DFT results

r2SCAN+SOC gives the Pd-Sn compound Pd₂Sn₃ (P6₃/mmc) a density of states within about 0.4 eV of the Fermi level of 0.321 states/eV per atom. DFT-HSE06 predicts that the (100) facet of ScFeC₂ (scandium iron carbide) (P4/nmm) (t_film = 9.9 Å) has a work function of 3.47 eV.